OFR2 predicts that Ba₂MgInZn₂Ga₄ in #21 has an atomic volume of 22.9 Å³ per atom.